DFT results

formula  space group  method  incompressibility [GPa]
Sr2HgAsSb  #36  MACE-MPA-0 (machine-learned potential)  34
MoTaAs3  #12  MACE-MPA-0 (machine-learned potential)  130
MnFe3PtNi3  #99  PBEsol  198
Hg3Zn2SeTe4  #44  PBEsol  47
CsRbSb2S4  #5  PBEsol  15
SrCa3AgPd3  #25  MACE-MPA-0 (machine-learned potential)  44
ScAl4As3Se3  #25  r2SCAN  47
Nb6AgHg3  #38  PBEsol  142